Computed values

| Formula | Space group | Theory | Remark | Total magnetic moment per atom [Bohr magnetons per atom] |
|---|---|---|---|---|
| SrBiFeZrO6 | R3 | MS2 | not the ground state | 0.10 |